Simulation summary

Q: What does r2SCAN+rVV10 give for half-Heusler SnCoTa (F-43m, no. 216)?
A: The ρ is 11.59 g/cm^3, the E_compound − E_competing phases is -129 meV/atom and the crystal binding energy relative to isolated atoms is 5.87 eV atom⁻¹.

Q: What does r2SCAN give for the barium yttrium oxide Ba3Y4O9 (R3, no. 146)?
A: The ΔE_f is -3.47 eV atom⁻¹.

Task: estimate the r2SCAN result for Cs4BaSr3Sb3AsO12 (P3).
Answer: shear elastic modulus 19 GPa and E 48 GPa

Task: estimate the r2SCAN+rVV10 result for Ca2SrLi2Ge2Te4Se2 (R-3m, no. 166).
Answer: magnetization M 0.00 Bohr magnetons per atom

Q: What does r2SCAN+rVV10 give for the SnZn2HgCs2Te6 (0 0 1) surface (C2/c, no. 15)?
A: The E_vac − E_VBM is 4.31 eV.

Task: estimate the r2SCAN result for the calcium iridium hydride CaIrH3 (Cmcm, no. 63).
Answer: computed electronic band gap 0.00 eV

Q: What does r2SCANh give for Ga4GeSe4 (I-4, no. 82)?
A: The static dielectric constant κ is 10.9.

Task: estimate the phonons at Γ and the response to a field (r2SCAN) result for Ag2MgSiTe4 (I-42m) (temperature: 600, bands: hse06, carriers: holes, doping: 19).
Answer: total (electronic + ionic) dielectric constant passed to AMSET 9.9 and effective polar-optical-phonon (POP) energy 27 meV

Q: What does PBEsol give for the (221) surface of A15 Mo3Ge (Pm-3n)?
A: The surface energy γ is 2.93 J m⁻².

Task: estimate the r2SCAN+D4 result for Bi2Ge3Se6 (Cm).
Answer: ΔE_f -0.29 eV atom⁻¹

Q: What does r2SCAN+rVV10 give for CuGeAsTe (R3m, no. 160)?
A: The shear elastic modulus is 21 GPa and the E is 57 GPa.

Q: What does r2SCAN+rVV10 with independent particles and G0W0's gap, at 589 nm give for lithium indium telluride (Pmc2_1, no. 26) (gap: G0W0, wavelength: 589, thickness: 500)?
A: The refractive index at 589 nm (for photon energies below the direct gap) is 2.71 and the birefringence Δn at 589 nm for a photon energy below the direct gap is 0.030.

Q: What does r2SCAN give for the (2 1 0) face of Li2PdSn intermetallic (F-43m, no. 216)?
A: The E_vac − E_F is 3.68 eV.

Task: estimate the r2SCAN+U result for NiMo(BO3)2 (R-3).
Answer: average volume per atom 9.3 Å3/atom

Task: estimate the r2SCAN result for ZrSc3C3O (Pm-3m, no. 221).
Answer: bulk resistivity at room temperature 19.6 μΩ cm

Q: What does HSE06 give for Cd5Te4S (R3m, no. 160)?
A: The computed E_g (direct) is 1.13 eV.